DFT results

trigonal AgCuBrI (P3m1, No. 156)
functional: GGA-PBEsol
volume per atom: 27.3 Å3/atom

rhombohedral Ba2PtNi3 (R-3m, No. 166)
functional: r²SCAN
elastic tensor component C33: 125.6 GPa
elastic tensor component C44: 24.79 GPa
ν (Hill average): 0.365
aggregate compressional wave velocity V_P: 3.549 km/s
polycrystalline transverse sound velocity: 1.636 km/s
Debye temperature from elastic constants: 206.6 K